1. Mo (space group Im-3m), randomly placed P atoms on Mo sites, 6.0 per 100 lattice sites: PBEsol density of states at the Fermi level 0.61 states/(eV atom)